DFT results

Pd-Tl compound PdTl (P6/mmm, no. 191), wavelength: 633, thickness: 10 | PBEsol, from the optical spectrum | free-carrier plasma energy 5.27 eV
wolframite-type MgWO4 (P2/c, no. 13) | DD-r2SCANH with spin-orbit coupling | bandgap difference (lowest direct − fundamental, DD-r2SCANH) 0.07 eV
Pt-Zn-Ga compound PtZnGa (F-43m, no. 216) | DFT-r2SCAN | mean absorption cross section per unit volume of a small sphere in water at wavelengths from 700 to 1350 nm 2.2 μm² per μm³ | mean absorption cross section per unit volume of a small sphere in water at wavelengths from 400 to 700 nm 27.8 μm² per μm³
sodium zinc phosphide NaZnP (P4/nmm, no. 129) | r2SCAN, of the electrons alone, at long wavelengths | refractive index 2.800 | birefringence 0.454
Pb2BiO2 (P21/m) | rev-vdW-DF2 | magnetization M 0.00 Bohr magnetons per atom
Ca3Al2As4 (Pnnm) | r2SCAN+rVV10 | average effective mass of the heavier carrier 0.51 m_e
Sr-Tl-In compound SrTlIn (P63mc, no. 186) | DFT-r2SCAN | density 7.38 g/cc | ΔE vs. competing phases 6 meV per atom | cohesive energy per atom 2.62 eV/atom | N(EF) 0.14 per eV per atom
La3Pt4 (R-3) | DFT-r2SCAN | Fermi velocity 3.24 10⁵ m/s
Li2Mg6Si3 (Immm) | r2SCAN, from the optical spectrum | free-carrier plasma energy 4.99 eV
cesium ruthenium arsenide CsRu2As2 (I4/mmm, no. 139) | DFT-r2SCAN | Drude plasma frequency calculated with r2SCAN 3.03 eV | r2SCAN resistivity of a square wire of width 8 nm at room temperature 35.2 uOhm cm | ρph(77 K) from Ziman's formula with r2SCAN 5.33 uOhm cm | temperature coefficient of the phonon-limited resistivity at room temperature in r2SCAN 0.36 % per K | Drude momentum relaxation time at room temperature calculated with r²SCAN 16.4 fs | resistivity anisotropy ρ_max/ρ_min 9.38
Yb-Pb compound YbPb2 (Cmmm, no. 65) | DFT-r2SCAN | density 11.34 g/cc | ΔE vs. competing phases 22 meV per atom | cohesive energy per atom 3.02 eV/atom | N(EF) 0.62 per eV per atom
BaCaCdBiAs (Cmc21, no. 36) | DFT-r2SCAN | formation energy from the elements -0.96 eV/atom
In3AlSe5S (Pm, no. 6) | at 0 K, r2SCAN+rVV10 | max. clamped EO coefficient rij 10.70 pm/V | maximum clamped electro-optic figure of merit n³r 190.0 pm/V | clamped (n³r/ε)_max with ε along the field 22.09 pm/V
(HF)(NF3) (P21, no. 4) | r2SCAN+rVV10 | formation energy from the elements -0.93 eV/atom
InGaSiO4 (P63, no. 173), spin-unpolarized | DFT-r2SCAN | volume per atom 15.5 Å3/atom
Rb2Br3ClF2 (R3m, no. 160) | DFT-HSE06 | theoretical minimum direct energy gap 3.25 eV
lithium thorium oxide Li8ThO6 (R-3, no. 148) | DFT-r2SCAN | electron density-of-states effective mass 0.70 m_e | minimum directional electron effective mass 0.71 m_e | heaviest principal electron mass 0.72 m_e | splitting between the lowest and next conduction bands at the conduction band minimum 1.08 eV | m*_DOS,h 7.56 m_e | minimum eigenvalue of the hole effective-mass tensor 2.91 m_e
ZnAs2O3Cl2 (P212121, no. 19) | r2SCAN+D4 | theoretical minimum direct energy gap 4.58 eV
RbH (P63/mmc) | a symmetry test for piezoelectricity | magnitude of the longitudinal piezoelectric coefficient d33 along c 0.0 pC/N | highest piezoelectric coupling k² for thickness-longitudinal vibration 0.0 % | d33,max 0.0 pC/N | e33,max 0.00 C/m2 | max. clamped-film piezoelectric constant e31,f 0.00 C/m2 | maximum longitudinal piezoelectric voltage coefficient 0 mV m/N
beta-LiSn | DFT-r2SCAN | width of the hyperbolic energy window 0.00 eV | chroma 4 | lightness L* 82 | CIE a* -1 | b* value -4 | minimum ħω_p over polarizations 4.82 eV
calcium magnesium fluoride CaMgF4 (Cmc21, no. 36) | DFT-r2SCAN | bulk modulus K 77 GPa
Li2BrO2(ClO2) (Cm, no. 8) | r2SCAN+rVV10 | lowest optical phonon frequency at Γ 78 cm^-1 | highest zone-centre vibrational frequency including the LO shift 914 cm^-1
thorium aluminum germanide ThAl2Ge2 (P-3m1, no. 164) | anisotropic Eliashberg theory in r2SCAN | r2SCAN superconducting critical temperature from the anisotropic Eliashberg equations 1.1 K
Hf3N4 (R-3m) | r2SCAN, of the electrons alone, at long wavelengths | birefringence 0.205 | refractive index 2.968